Computed values

CrNi4 [I4/m] by r2SCAN+rVV10 => computed bandgap energy 0.00 eV
tetragonal Nb2S [P4/nmm, No. 129], +1% uniaxial strain parallel to [110] by r2SCAN+D3(BJ) => lattice parameter along the a axis 3.345 angstrom, c lattice constant 9.108 angstrom, ρ_calc 7.101 g/cc, nearest-neighbor distance averaged over all atoms 2.556 angstrom, shortest Nb nearest-neighbour distance 2.516 angstrom, first-shell Nb bond distance (max.) 3.345 angstrom
rhombohedral Ga4P3Sb [R3m, No. 160] by GFN1-xTB (tight binding) => V/N 24.0 Å³/atom
orthorhombic YIn2AlN4 [Cmmm, No. 65] by WC (remark: doubtful) => harmonic mean of the directional hole effective masses 0.443 m_0
BeHg3S4 [I-42m], +1% biaxial strain in the (001) plane by r2SCAN => V/N 22.5 Å³/atom
rhombohedral LiOsF6 [R-3, No. 148] by r2SCAN (remark: without LO-TO splitting) => highest-frequency Γ mode without LO–TO splitting 690 cm-1
Mg3HgS4 [P-43m], at 1 GPa by PBEsol (remark: without LO-TO splitting) => highest-frequency Γ mode without LO–TO splitting 355 cm-1
tetragonal CaSr3S4 [P4/mmm, No. 123], +3% (100) biaxial strain, out-of-plane dimension fixed by HSE06 => computed bandgap energy 3.48 eV
Sc4NO3 [Pm-3m] by SevenNet-0 (machine-learned potential) => Voigt–Reuss–Hill shear modulus 68.60 GPa, E_VRH 183.3 GPa, single-crystal elastic constant C11 336.7 GPa, single-crystal elastic constant C12 110.8 GPa, single-crystal elastic constant C44 48.55 GPa, Hill-averaged Poisson ratio 0.336
trigonal PbSi5C6 [P31m, No. 157] by r2SCAN => formation energy -0.01 eV per atom
rhombohedral Sr2Cu3Ge [R-3m, No. 166] by optB88-vdW => N(E) within ~0.2 eV of E_F 0.514 states/eV per atom
Cd3ZnSe4 [P-4m2] by PBEsol => harmonic mean of the directional hole effective masses 0.151 m_0, Voigt–Reuss–Hill shear modulus 17.82 GPa, E_VRH 48.26 GPa, single-crystal elastic constant C11 83.64 GPa, single-crystal elastic constant C12 32.83 GPa
tetragonal GaAlN2 [P4/mmm, No. 123], biaxial ε_∥ = +1%, (100) plane by PET-MAD-S 1.6 (machine-learned potential) => V/N 9.0 Å³/atom
hexagonal LaCd3Al2 [P6/mmm, No. 191] by r2SCAN => V/N 22.6 Å³/atom
CdAsS2Br [C2/m] by AM05 => V/N 23.5 Å³/atom
cubic Zr6PtIn [Pm-3, No. 200] by SCAN+rVV10 => N(E) within ~0.2 eV of E_F 1.058 states/eV per atom